Relaxed structures from a DFT study of CH3CH2CHC adsorbed on Al/Ru-terminated RuAl(110)

They can include metastable forms and reference structures, such as a clean host or a free molecule. Learned potentials proposed many of the starting structures, and made any amorphous part.

A slab (Al32C4H6Ru32), relaxed in rev-vdW-DF2 with the first 32 atoms held:
74
Lattice="10.3674 0 0 -3.4558 9.7744 0 0 0 25" pbc="T T F"
Ru 0.864 1.222 6
Al 3.456 1.222 6
Ru 6.048 1.222 6
Al 8.639 1.222 6
Al 0 3.665 6
Ru 2.592 3.665 6
Al 5.184 3.665 6
Ru 7.776 3.665 6
Ru -0.864 6.109 6
Al 1.728 6.109 6
Ru 4.32 6.109 6
Al 6.912 6.109 6
Al -1.728 8.553 6
Ru 0.864 8.553 6
Al 3.456 8.553 6
Ru 6.048 8.553 6
Al 0 0 8.116
Ru 2.592 0 8.116
Al 5.184 0 8.116
Ru 7.776 0 8.116
Ru -0.864 2.444 8.116
Al 1.728 2.444 8.116
Ru 4.32 2.444 8.116
Al 6.912 2.444 8.116
Al -1.728 4.887 8.116
Ru 0.864 4.887 8.116
Al 3.456 4.887 8.116
Ru 6.048 4.887 8.116
Ru -2.592 7.331 8.116
Al 0 7.331 8.116
Ru 2.592 7.331 8.116
Al 5.184 7.331 8.116
Ru 0.858 1.22 10.214
Al 3.441 1.201 10.192
Ru 6.033 1.238 10.225
Al 8.638 1.219 10.204
Al 0.008 3.666 10.217
Ru 2.609 3.654 10.221
Al 5.193 3.679 10.228
Ru 7.775 3.674 10.225
Ru -0.862 6.105 10.207
Al 1.724 6.106 10.204
Ru 4.328 6.112 10.223
Al 6.923 6.126 10.16
Al -1.733 8.547 10.229
Ru 0.862 8.546 10.21
Al 3.452 8.56 10.217
Ru 6.043 8.554 10.208
Ru 2.596 0.01 12.305
Ru 7.787 0.018 12.304
Ru -0.845 2.404 12.3
Al 6.956 2.437 12.315
Ru 0.877 4.906 12.306
Al 3.432 4.927 12.305
Ru 7.71 7.24 12.302
Al -0.061 7.341 12.349
Ru 2.548 7.334 12.3
Al 1.739 9.769 12.343
Ru 4.309 2.434 12.387
Al 1.722 2.459 12.362
Al -1.675 4.844 12.355
Ru 6.073 4.919 12.421
Al 5.125 7.363 12.354
Al -3.429 9.721 12.35
C 5.229 3.724 13.63
C 4.618 2.942 14.619
H 4.201 0.202 15.14
H 6.284 1.647 15.051
H 3.688 3.339 15.052
C 5.36 2.003 15.541
C 4.511 0.82 16
H 5.68 2.584 16.428
H 3.594 1.164 16.504
H 5.069 0.181 16.699

A slab (Al32C4H6Ru32), relaxed in rev-vdW-DF2 with the first 32 atoms held:
74
Lattice="10.3674 0 0 -3.4558 9.7744 0 0 0 25" pbc="T T F"
Ru 0.864 1.222 6
Al 3.456 1.222 6
Ru 6.048 1.222 6
Al 8.639 1.222 6
Al 0 3.665 6
Ru 2.592 3.665 6
Al 5.184 3.665 6
Ru 7.776 3.665 6
Ru -0.864 6.109 6
Al 1.728 6.109 6
Ru 4.32 6.109 6
Al 6.912 6.109 6
Al -1.728 8.553 6
Ru 0.864 8.553 6
Al 3.456 8.553 6
Ru 6.048 8.553 6
Al 0 0 8.116
Ru 2.592 0 8.116
Al 5.184 0 8.116
Ru 7.776 0 8.116
Ru -0.864 2.444 8.116
Al 1.728 2.444 8.116
Ru 4.32 2.444 8.116
Al 6.912 2.444 8.116
Al -1.728 4.887 8.116
Ru 0.864 4.887 8.116
Al 3.456 4.887 8.116
Ru 6.048 4.887 8.116
Ru -2.592 7.331 8.116
Al 0 7.331 8.116
Ru 2.592 7.331 8.116
Al 5.184 7.331 8.116
Ru 0.86 1.223 10.207
Al 3.451 1.214 10.227
Ru 6.048 1.216 10.214
Al 8.637 1.229 10.217
Al 5.17 3.645 10.193
Al -0.002 3.662 10.204
Ru 2.586 3.662 10.212
Ru 7.76 3.678 10.223
Ru -0.865 6.117 10.226
Al 1.737 6.108 10.217
Ru 4.339 6.099 10.225
Al 6.921 6.121 10.228
Ru 0.868 8.547 10.207
Al -1.715 8.57 10.158
Al 3.454 8.55 10.203
Ru 6.057 8.555 10.222
Al 5.124 0.006 12.349
Ru 7.732 0.006 12.3
Al 1.755 2.389 12.35
Ru 4.324 2.448 12.302
Ru -0.853 2.461 12.306
Ru 0.884 4.847 12.3
Al -1.682 4.876 12.312
Ru 2.607 7.347 12.304
Al 5.166 7.374 12.305
Ru -0.929 9.683 12.302
Al 10.309 0.033 12.354
Al 6.923 2.444 12.36
Al 3.45 4.894 12.355
Ru 6.039 4.879 12.392
Al 0.055 7.288 12.354
Ru -2.563 7.367 12.418
C 7.001 6.149 13.628
C 6.397 5.358 14.615
H 4.676 6.606 14.978
H 7.018 4.577 15.074
C 5.305 5.881 15.525
H 4.642 5.045 15.804
H 6.521 7.398 16.507
C 5.889 6.54 16.779
H 6.508 5.831 17.349
H 5.086 6.898 17.44

A slab (Al32C4H6Ru32), relaxed in rev-vdW-DF2 with the first 32 atoms held:
74
Lattice="10.3674 0 0 -3.4558 9.7744 0 0 0 25" pbc="T T F"
Ru 0.864 1.222 6
Al 3.456 1.222 6
Ru 6.048 1.222 6
Al 8.639 1.222 6
Al 0 3.665 6
Ru 2.592 3.665 6
Al 5.184 3.665 6
Ru 7.776 3.665 6
Ru -0.864 6.109 6
Al 1.728 6.109 6
Ru 4.32 6.109 6
Al 6.912 6.109 6
Al -1.728 8.553 6
Ru 0.864 8.553 6
Al 3.456 8.553 6
Ru 6.048 8.553 6
Al 0 0 8.116
Ru 2.592 0 8.116
Al 5.184 0 8.116
Ru 7.776 0 8.116
Ru -0.864 2.444 8.116
Al 1.728 2.444 8.116
Ru 4.32 2.444 8.116
Al 6.912 2.444 8.116
Al -1.728 4.887 8.116
Ru 0.864 4.887 8.116
Al 3.456 4.887 8.116
Ru 6.048 4.887 8.116
Ru -2.592 7.331 8.116
Al 0 7.331 8.116
Ru 2.592 7.331 8.116
Al 5.184 7.331 8.116
Ru 0.862 1.215 10.212
Al 3.452 1.229 10.217
Ru 6.042 1.223 10.207
Al 8.634 1.215 10.227
Al -0.015 3.646 10.193
Ru 2.577 3.68 10.225
Al 5.182 3.663 10.203
Ru 7.77 3.663 10.214
Ru -0.847 6.098 10.223
Al 1.736 6.121 10.228
Ru 4.32 6.119 10.222
Al 6.92 6.109 10.217
Al -1.731 8.55 10.204
Ru 6.051 8.549 10.207
Ru 0.872 8.554 10.226
Al 3.468 8.571 10.158
Ru 2.548 0.005 12.301
Al 10.308 0.007 12.35
Ru -0.861 2.449 12.302
Al 6.938 2.389 12.349
Ru 4.331 2.462 12.304
Ru 6.069 4.847 12.3
Al 3.503 4.884 12.304
Ru -2.578 7.346 12.306
Al -0.024 7.369 12.312
Ru 4.255 9.683 12.302
Al 5.125 0.036 12.354
Al 1.736 2.439 12.354
Al -1.73 4.898 12.361
Ru 0.86 4.876 12.392
Al 5.236 7.287 12.354
Ru 2.618 7.369 12.419
C 1.75 6.196 13.629
C 1.207 5.362 14.615
H 2.949 4.137 14.96
H 0.268 5.69 15.08
C 2.066 4.499 15.517
H 1.492 3.603 15.805
H 3.121 6.143 16.482
C 2.517 5.268 16.764
H 1.654 5.625 17.345
H 3.125 4.625 17.418

A slab (Al32C4H6Ru32), relaxed in rev-vdW-DF2 with the first 32 atoms held:
74
Lattice="10.3674 0 0 -3.4558 9.7744 0 0 0 25" pbc="T T F"
Ru 0.864 1.222 6
Al 3.456 1.222 6
Ru 6.048 1.222 6
Al 8.639 1.222 6
Al 0 3.665 6
Ru 2.592 3.665 6
Al 5.184 3.665 6
Ru 7.776 3.665 6
Ru -0.864 6.109 6
Al 1.728 6.109 6
Ru 4.32 6.109 6
Al 6.912 6.109 6
Al -1.728 8.553 6
Ru 0.864 8.553 6
Al 3.456 8.553 6
Ru 6.048 8.553 6
Al 0 0 8.116
Ru 2.592 0 8.116
Al 5.184 0 8.116
Ru 7.776 0 8.116
Ru -0.864 2.444 8.116
Al 1.728 2.444 8.116
Ru 4.32 2.444 8.116
Al 6.912 2.444 8.116
Al -1.728 4.887 8.116
Ru 0.864 4.887 8.116
Al 3.456 4.887 8.116
Ru 6.048 4.887 8.116
Ru -2.592 7.331 8.116
Al 0 7.331 8.116
Ru 2.592 7.331 8.116
Al 5.184 7.331 8.116
Ru 0.861 1.213 10.208
Al 3.451 1.23 10.22
Ru 6.04 1.224 10.21
Al 8.633 1.216 10.227
Al -0.013 3.647 10.199
Ru 2.576 3.679 10.222
Al 5.18 3.662 10.203
Ru 7.769 3.665 10.213
Ru -0.845 6.096 10.221
Al 1.737 6.121 10.233
Ru 4.322 6.121 10.218
Al 6.922 6.113 10.215
Al -1.732 8.547 10.206
Ru 0.872 8.556 10.223
Al 3.464 8.57 10.162
Ru 6.048 8.55 10.206
Ru 2.545 0.004 12.301
Al 10.305 0.005 12.348
Ru -0.864 2.446 12.304
Al 1.728 2.437 12.341
Ru 4.329 2.463 12.31
Al 3.502 4.891 12.29
Ru 6.074 4.853 12.292
Ru -2.583 7.345 12.309
Al -0.028 7.372 12.3
Ru 4.253 9.686 12.302
Al 5.124 0.032 12.356
Al 6.936 2.392 12.351
Al -1.72 4.897 12.357
Ru 0.875 4.877 12.404
Al 5.229 7.291 12.352
Ru 2.611 7.362 12.432
C 1.73 6.205 13.657
C 1.091 5.447 14.646
H 3.355 3.524 14.701
H 0.11 5.819 14.97
H 3.851 5.111 15.35
C 3.216 4.231 15.543
C 1.757 4.617 15.731
H 1.142 3.717 15.899
H 3.6 3.729 16.443
H 1.671 5.21 16.662

A slab (Al32C4H6Ru32), relaxed in rev-vdW-DF2 with the first 32 atoms held:
74
Lattice="10.3674 0 0 -3.4558 9.7744 0 0 0 25" pbc="T T F"
Ru 0.864 1.222 6
Al 3.456 1.222 6
Ru 6.048 1.222 6
Al 8.639 1.222 6
Al 0 3.665 6
Ru 2.592 3.665 6
Al 5.184 3.665 6
Ru 7.776 3.665 6
Ru -0.864 6.109 6
Al 1.728 6.109 6
Ru 4.32 6.109 6
Al 6.912 6.109 6
Al -1.728 8.553 6
Ru 0.864 8.553 6
Al 3.456 8.553 6
Ru 6.048 8.553 6
Al 0 0 8.116
Ru 2.592 0 8.116
Al 5.184 0 8.116
Ru 7.776 0 8.116
Ru -0.864 2.444 8.116
Al 1.728 2.444 8.116
Ru 4.32 2.444 8.116
Al 6.912 2.444 8.116
Al -1.728 4.887 8.116
Ru 0.864 4.887 8.116
Al 3.456 4.887 8.116
Ru 6.048 4.887 8.116
Ru -2.592 7.331 8.116
Al 0 7.331 8.116
Ru 2.592 7.331 8.116
Al 5.184 7.331 8.116
Ru 0.865 1.224 10.225
Al 3.471 1.222 10.213
Ru 6.048 1.222 10.206
Al 8.636 1.215 10.183
Al 0.001 3.661 10.235
Ru 2.584 3.665 10.223
Al 5.182 3.656 10.226
Ru 7.783 3.679 10.217
Ru -0.867 6.095 10.216
Al 1.739 6.12 10.179
Ru 4.326 6.106 10.203
Al 6.905 6.12 10.21
Al -1.73 8.547 10.215
Ru 0.859 8.554 10.204
Al 3.454 8.551 10.235
Ru 6.048 8.554 10.207
Ru 7.827 0.068 12.302
Al 1.837 2.357 12.3
Ru 4.369 2.393 12.346
Al 6.896 2.484 12.341
Al 3.479 4.855 12.299
Ru 6.044 4.925 12.301
Al 8.596 4.925 12.325
Al -0.039 7.324 12.347
Ru 2.543 7.257 12.305
Ru 7.745 7.335 12.311
Al 5.132 7.367 12.348
Ru -0.806 9.731 12.296
Al 1.795 9.726 12.339
Al -3.419 9.768 12.321
Ru 9.483 2.47 12.383
Ru 0.84 4.896 12.382
C 0.507 3.314 13.578
H 4.067 2.743 14.442
C 1.21 2.78 14.641
H 0.889 1.809 15.047
H 2.407 4.513 15.048
C 2.268 3.492 15.443
C 3.601 2.744 15.469
H 3.482 1.692 15.763
H 4.332 3.229 16.133
H 1.906 3.601 16.482
